{"compound": "ScCrH2", "space_group": "#47", "system": "+2% uniaxial strain along [001], other dimensions held", "method": "PBE", "density of states within about 0.2 eV of the Fermi level [states/eV per atom]": 0.423, "mean Fermi velocity [10⁵ m/s]": 3.165, "spin polarisation near the Fermi level [%]": -11.43, "largest spin moment on one atom [μB]": 1.827}
{"compound": "δ-WN", "space_group": "P-6m2", "system": "+1.2% uniaxial strain along [1-100]", "method": "PBE", "mean transverse strain [%]": -0.280}
{"compound": "ZrPdSi2", "space_group": "#31", "system": "+2% uniaxial strain along [001], other dimensions held", "method": "PBE", "density of states within about 0.2 eV of the Fermi level [states/eV per atom]": 0.287}
{"compound": "PbHgSTe", "space_group": "#160", "method": "MACE-MPA-0 (machine-learned potential)", "formation energy [eV per atom]": -0.16}
{"compound": "PdNi3GeSi3", "space_group": "#6", "method": "WC", "density of states within about 0.2 eV of the Fermi level [states/eV per atom]": 0.297}
{"compound": "ordered W0.5Mo0.5Al5", "space_group": "#149", "system": "+1% biaxial strain in the (10-10) plane", "method": "PBE", "lattice constant c [Å]": 8.974, "density [g/cm³]": 4.844, "mean distance to the nearest neighbour [Å]": 2.773, "shortest distance from Mo to its first shell of neighbours [Å]": 2.769, "longest distance from Mo to its first shell of neighbours [Å]": 2.855, "strain normal to the (10-10) plane [%]": -0.507}
{"compound": "BaPbTi2O6", "space_group": "#25", "method": "HSE06", "computed band gap [eV]": 3.28}
{"compound": "Cr2CN", "space_group": "#123", "method": "r2SCAN", "remark": "not the ground state; doubtful", "volume [Å³ per atom]": 9.0}